Simulation summary

Q: What does DFT-LDA give for GaScBa₂O₅ (Imma, no. 74)?
A: The net spin moment is 0.00 μB/atom.

Task: estimate the r2SCAN+rVV10 result for Au₂BaI₄ (I4₁/a, no. 88).
Answer: net spin moment 0.00 μB/atom